HfWMo2N4 (P2/m), +3% shear strain between [010] and [100]; DFT-PBE; theoretical band gap: 0.00 eV